{"formula": "YRuRhSn", "sg": "F-43m", "xc": "DFT-r2SCAN", "unit cell dimension a [Å]": 6.581, "mass per unit volume [g cm⁻³]": 9.593, "mean nearest-neighbour distance [Å]": 2.850, "closest atom–atom distance [Å]": 2.850}
{"formula": "(110)-oriented Bi2Ni surface", "sg": "Pa-3", "case": "t_film = 9.2 Å", "xc": "r²SCAN+rVV10", "work function Φ [eV]": 4.1}
{"formula": "(10-11)-oriented Ni2Se3 surface", "sg": "R-3c", "case": "t_film = 10.0 Å", "xc": "DFT (LDA)", "remark": "doubtful: it includes the strain energy of another functional's geometry", "surface energy σ [J/m2]": 0.8}
{"formula": "(100)-oriented GaIn2N5Sc2 surface", "sg": "C2/m", "case": "t_film = 4.6 Å", "xc": "BLYP", "remark": "doubtful: it includes the strain energy of another functional's geometry", "surface energy σ [J/m2]": 1.9}
{"formula": "AcBi2KLi2", "sg": "P-3m1", "xc": "DFT-HSE06", "m_e* [m₀]": 0.59}
{"formula": "Ag2Cu3", "sg": "P4/nmm", "case": "Mg substituting for Ag (13-fold site), 1 in 16", "xc": "DFT-PBEsol", "near-Fermi-level density of states (DOS, window half-width ≈ 0.4 eV) [states/eV per atom]": 0.295}
{"formula": "Ba3GaO5", "sg": "I4/mcm", "case": "neutral Ga vacancy, 36 atoms/cell", "xc": "r²SCAN+rVV10", "near-Fermi-level density of states (DOS, window half-width ≈ 0.4 eV) [states/eV per atom]": 0.720}
{"formula": "(110)-oriented CdPb2SeTe2 surface", "sg": "C2/m", "case": "t_film = 4.2 Å", "xc": "DFT-HSE06", "valence band maximum below the vacuum level [eV]": 5.2}